Calculated properties

We ran RPBE on diffusion of tungsten in bulk molybdenum (remark: the same calculation in r2SCAN missed its lab check) and found that its activation energy for migration of the W–vacancy pair on Mo sites is 1.46 eV.